At the r2SCAN+rVV10 level, an isolated H adatom on Rh(111) (remark: not checked against measurements; the slab's magnetism may be an artefact) shows an adsorption energy relative to the free atom (negative = bound) of -2.954 eV.

At the r2SCAN+rVV10 level, a single Mo atom adsorbed on the pristine β-Mo₂N(001) surface (remark: this method missed its lab check on metal adatoms; the adatom is metastable, as it's lower once it enters or rearranges the surface; the slab's magnetism may be an artefact) shows an adsorption energy relative to the free atom (negative = bound) of -3.607 eV.